{"formula": "magnesium oxide", "case": "interstitial B atom, in the lowest form on its migration path", "xc": "HSE", "remark": "not checked against measurements", "relaxation volume in charge state -1 with the Fermi level at the valence band maximum [Å³]": 25.0, "relaxation volume ΔV_rel of the -1 charge state, Fermi energy at the conduction band edge [Å³]": 14.6}
{"formula": "θ-copper dialuminide", "case": "Si atom occupying a Cu lattice site", "xc": "r²SCAN", "remark": "not checked against measurements", "defect relaxation volume [Å³]": 4.0, "formation energy sensitivity to equibiaxial tensile strain in the (001) plane, ∂E_form/∂ε [meV/%]": -3, "formation energy change per unit tensile strain under [100] uniaxial stress [meV/%]": -1}
{"formula": "zinc oxide", "case": "Li–H complex (Li_Zn–H_i), in its lowest form at each charge", "xc": "DD-r2SCAN", "remark": "not checked against measurements", "defect relaxation volume for q = 0 [Å³]": 1.8, "strain derivative of the formation energy in charge state 0 under tensile biaxial strain in the (001) plane [meV/%]": -7, "dE_f/dε (uniaxial stress ∥ [100], tensile ε > 0, q = 0) [meV/%]": -2}
{"formula": "hexagonal lanthanum oxide", "sg": "P-3m1, #164", "case": "interstitial Ga atom, in the lowest form on its migration path", "xc": "GGA-PBEsol", "remark": "a rival form or path lies close; not checked against measurements", "relaxation volume in charge state +1 with the Fermi level at the valence band maximum [Å³]": 15.9, "relaxation volume ΔV_rel of the +1 charge state, Fermi energy at the conduction band edge [Å³]": 16.2}
{"formula": "zinc-blende SiGe", "sg": "F-43m", "case": "vanadium (V, which isn't a vacancy) on Si's site, an ordered alloy, in its lowest form at each charge", "xc": "DD-r2SCAN", "remark": "not checked against measurements", "relaxation volume in charge state -1 with the Fermi level at the valence band maximum [Å³]": 6.7, "relaxation volume ΔV_rel of the -1 charge state, Fermi energy at the conduction band edge [Å³]": 9.4, "dΔE_f/dε for (001) in-plane biaxial strain (positive in tension), q = -1, εF = 0 at the VBM [meV/%]": -47, "strain derivative of the defect formation energy under uniaxial tension along [110], charge state -1, Fermi level at the VBM [meV/%]": -23}
{"formula": "α-alumina", "case": "interstitial H atom, in the lowest form on its migration path", "xc": "r²SCAN", "remark": "not checked against measurements", "relaxation volume in charge state +1 with the Fermi level at the valence band maximum [Å³]": 3.2, "relaxation volume ΔV_rel of the +1 charge state, Fermi energy at the conduction band edge [Å³]": 11.2}
{"formula": "4H-silicon carbide", "case": "interstitial Ir atom, in its lowest form at each charge", "xc": "r²SCAN", "remark": "not checked against measurements", "defect relaxation volume for q = 0 [Å³]": 21.5, "strain derivative of the formation energy in charge state 0 under tensile biaxial strain in the (001) plane [meV/%]": -609, "minimum ∂E_form/∂ε over orientations, uniaxial tension along [100] with lateral relaxation, charge state 0 [meV/%]": -281, "strain sensitivity of the defect formation energy under [100] uniaxial tensile stress, signed maximum over orientations (q = 0) [meV/%]": -192}
{"formula": "scandium trialuminide", "sg": "Pm-3m, #221", "case": "Mo atom occupying an Al lattice site", "xc": "r²SCAN", "Ω_rel (supercell size: 216 sites) [Å³]": 2.5, "nearest defect atom–Al distance [Å]": 2.80, "Bader charge of the Mo defect atom [e]": -1.29}
{"formula": "tungsten", "case": "substitutional P impurity", "xc": "r²SCAN", "remark": "the same calculation in PBEsol missed its lab check", "defect relaxation volume [Å³]": -3.8, "formation energy sensitivity to equibiaxial tensile strain in the (110) plane, ∂E_form/∂ε [meV/%]": 91, "formation energy change per unit tensile strain under [100] uniaxial stress [meV/%]": 36}
{"formula": "aluminum", "case": "substitutional Pd impurity", "xc": "r²SCAN", "remark": "the same calculation in PBEsol missed its lab check", "defect relaxation volume [Å³]": -3.9, "formation energy sensitivity to equibiaxial tensile strain in the (111) plane, ∂E_form/∂ε [meV/%]": 26, "formation energy change per unit tensile strain under [100] uniaxial stress [meV/%]": 8}
{"formula": "silicon", "case": "substitutional Ag impurity, in its lowest form at each charge", "xc": "HSE", "relaxation volume in charge state -2 with the Fermi level at the valence band maximum [Å³]": 4.4, "relaxation volume ΔV_rel of the -2 charge state, Fermi energy at the conduction band edge [Å³]": 10.1, "lowest (most negative or least positive) strain derivative of the formation energy among defect orientations, (001) biaxial tension, charge state -2, Fermi level at the valence band maximum [meV/%]": -112, "largest (most positive) strain derivative of the formation energy among defect orientations, (001) biaxial tension, charge state -2, Fermi level at the valence band maximum [meV/%]": 5, "strain sensitivity of the defect formation energy under [110] uniaxial tensile stress, signed minimum over orientations (q = -2, Fermi level at VBM) [meV/%]": -52, "strain coefficient of the formation energy (tension positive) for uniaxial loading along [110] with free lateral relaxation, most positive over orientations, charge -2, Fermi level at EV [meV/%]": 2}
{"formula": "B2 ruthenium aluminide", "sg": "Pm-3m, #221", "case": "Sn atom occupying a Ru lattice site", "xc": "RPBE", "remark": "not checked against measurements", "defect relaxation volume [Å³]": 9.2, "formation energy sensitivity to equibiaxial tensile strain in the (001) plane, ∂E_form/∂ε [meV/%]": -118, "formation energy change per unit tensile strain under [100] uniaxial stress [meV/%]": -40}